Computed values

magnesium hafnate (MgHfO₃) (space group R3c, no. 161), temperature: 600 K
functional: DFT-r2SCAN
phonon frequency below which 50% of the heat is carried: 68 cm⁻¹
phonon frequency below which 90% of the heat is carried: 131 cm⁻¹

TaGe (space group P213)
functional: DFT-r2SCAN
Ta RMS displacement per axis at 298 K: 0.058 Å
Ge RMS displacement per axis at 298 K: 0.068 Å

scheelite-type yttrium vanadate
functional: DFT-r2SCAN
frequency of the strongest IR mode: 749 cm⁻¹
absolute infrared intensity of the most intense band: 3277 km/mol
IR intensity summed over all modes: 6435 km/mol
highest polar longitudinal optical phonon frequency: 920 cm⁻¹

sellaite (magnesium difluoride)
functional: DFT-r2SCAN
Fröhlich polaron binding energy E_p (hole): 551 meV
electron polaron binding energy (Fröhlich model): 226 meV

AuGaO₂ (space group R-3m, no. 166)
functional: HSE06 + spin-orbit coupling
undoped electrical conductivity over relaxation time at 600 K: 0.00087 ×10¹⁸ per Ω m s
undoped electrical conductivity over relaxation time at 900 K: 0.034 ×10¹⁸ per Ω m s

Mg₂SeS (space group P-4m2, no. 115)
functional: DFT-r2SCAN
remark: without LO-TO splitting
highest-frequency Γ mode without LO–TO splitting: 332 cm⁻¹

CdGa₄As₄Se (space group R3m, no. 160), temperature: 600 K
functional: DFT-r2SCAN
cubic anharmonicity of the forces at classical thermal amplitudes as a percentage of the harmonic term: 24
4ph percentage of the scattering rate of heat-carrying modes: 23
coherences' conductivity κ_C as a percentage of total lattice thermal conductivity: 4

La2CuSbS5 (space group Ima2), holes
functional: r2SCAN + spin-orbit coupling
Seebeck coefficient (1e+18 cm⁻³ doping, 300 K): 685 uV/K
Seebeck coefficient (1e+19 cm⁻³ doping, 300 K): 487 uV/K
Seebeck coefficient (1e+20 cm⁻³ doping, 300 K): 296 uV/K
Seebeck coefficient (1e+21 cm⁻³ doping, 300 K): 130 uV/K

Zn4B6O12Te (space group I-43m), electrons
functional: HSE06 + spin-orbit coupling
Seebeck coefficient (1e+18 cm⁻³ doping, 900 K): -532 uV/K
Seebeck coefficient (1e+19 cm⁻³ doping, 900 K): -335 uV/K
Seebeck coefficient (1e+20 cm⁻³ doping, 900 K): -154 uV/K

BaMn₂V₂O₈ (space group I4₁/acd, no. 142), temperature: 600 K
functional: r2SCAN+U
median mean free path of heat carriers: 5.9 nm
thermal-conductivity-weighted median phonon group velocity: 2.1 km s⁻¹
median relaxation time τ of the heat carriers: 2.4 ps

β-dipotassium ditelluride
functional: r2SCAN+rVV10
average on-site harmonic force constant for potassium: 28 N/m
average on-site harmonic force constant for tellurium: 61 N/m

HfTiN2 (space group R-3m)
functional: PBEsol + spin-orbit coupling
superconducting energy gap: 1.2 meV
relative width of the superconducting gap distribution: 47 %
London penetration length: 35 nm
coherence length ξ: 76 nm
Sommerfeld constant γ including the electron-phonon factor (1 + λ): 6.1 mJ/(K² mol of formula units)
N(E_F) for both spins: 0.38 per eV per atom

CsSi(P₂O₇)F (space group P2₁, no. 4)
functional: DFT-r2SCAN
longitudinal e_max: 0.24 C/m²
largest longitudinal piezoelectric modulus d: 7.4 pC/N
maximum shear piezoelectric response d_shear: 15.4 pC/N
abs(d_h): 4.4 pC/N
maximum longitudinal piezoelectric voltage coefficient g_33*: 144 mV m/N
highest electromechanical coupling constant K² (thickness mode): 2.1 %

Co4Ta2O9 (space group P-3c1)
functional: DFT-HSE06
high-frequency dielectric constant: 4.49
real part of the refractive index: 2.12
Δn: 0.075
sub-gap reflectivity R: 0.129
α_el: 21.1 Å³ per formula unit

Mn3CrS6 (space group R-3)
functional: DFT-r2SCAN
Mn RMS displacement per axis at 298 K: 0.092 Å
Cr RMS displacement per axis at 298 K: 0.094 Å
S RMS displacement per axis at 298 K: 0.101 Å

iron mononitride (FeN) (space group F-43m, no. 216)
functional: PBEsol+U
highest polar longitudinal optical phonon frequency: 616 cm⁻¹

KNdGeS₄ (space group P2₁, no. 4)
functional: r2SCAN+rVV10
maximum phonon frequency: 444 cm⁻¹
highest long-wavelength LO phonon frequency ω_LO: 444 cm⁻¹
average phonon frequency: 193 cm⁻¹
first-moment Debye temperature: 370 K
largest gap in the phonon spectrum: 85 cm⁻¹
ZPE: 35.9 meV per atom

Sc₂ZrN₃ (space group Immm, no. 71)
functional: DFT-r2SCAN
a-axis resistivity at 300 K: 11 micro-ohm cm
resistivity ρ_b at T = 300 K: 10 micro-ohm cm
ρ (I ∥ c) at 300 K: 12 micro-ohm cm

LaYCu₂O₂Te₂ (space group P4mm, no. 99), free holes
functional: r2SCAN + spin-orbit coupling
Seebeck coefficient (1e+18 cm⁻³ doping, 900 K): 648 uV/K
Seebeck coefficient (1e+19 cm⁻³ doping, 900 K): 453 uV/K
Seebeck coefficient (1e+20 cm⁻³ doping, 900 K): 267 uV/K
Seebeck coefficient (1e+21 cm⁻³ doping, 900 K): 120 uV/K

NaCuAs₂Se₄ (space group Fmm2, no. 42)
functional: DFT-r2SCAN
heat of formation: -0.29 eV/atom

AlRhF₆ (space group R-3, no. 148), free holes
functional: r2SCAN + spin-orbit coupling
remark: The holes are so heavy that they may hop rather than move in bands, which the calculation assumes
Seebeck coefficient (1e+18 cm⁻³ doping, 600 K): 871 uV/K
Seebeck coefficient (1e+19 cm⁻³ doping, 600 K): 673 uV/K
Seebeck coefficient (1e+20 cm⁻³ doping, 600 K): 474 uV/K
Seebeck coefficient (1e+21 cm⁻³ doping, 600 K): 273 uV/K

Fe₅O₄F₈ (space group Cmmm, no. 65)
functional: r2SCAN+U and HSE06
static dielectric constant κ: 12.5

CuCd₂GaTe₄ (space group I-42m, no. 121), temperature: 300 K
functional: r2SCAN+rVV10
a-axis lattice thermal conductivity: 4.5 W/mK
κ_lat (b axis): 4.5 W/mK
lattice thermal conductivity along the c axis: 3.8 W/mK

copper(II) titanate (CuTiO₃) (space group P-1, no. 2)
functional: DFT-r2SCAN
magnetic moment: 0.00 Bohr magnetons per atom